{"compound": "tantalum nitride", "space_group": "P-6m2", "system": "interstitial chlorine (Cl_{i}), Cl on the N site with the host atom pushed off it, p(Cl2) = 1 bar, assuming no compound formation", "method": "PBEsol on rescaled r2SCAN geometries", "remark": "not checked against measurements; the small cell strains the interstitial, raising its energy", "log₁₀ solubility of Cl (Cl/host atomic ratio) at 100 °C": -125.4, "log₁₀ solubility of Cl (Cl/host atomic ratio) at 400 °C": -71.6, "log₁₀ solubility of Cl (Cl/host atomic ratio) at 800 °C": -46.6}
{"compound": "trinickel silicide", "space_group": "Pm-3m", "system": "interstitial chlorine (Cl_{i}), P_Cl2 = 1 bar, solid solution only, compounds not considered", "method": "r2SCAN+rVV10 on rescaled r2SCAN geometries", "remark": "not checked against measurements; the small cell strains the interstitial, raising its energy", "log₁₀ solubility of Cl (Cl/host atomic ratio) at 100 °C": -92.8, "log₁₀ solubility of Cl (Cl/host atomic ratio) at 400 °C": -53.1, "log₁₀ solubility of Cl (Cl/host atomic ratio) at 800 °C": -34.7}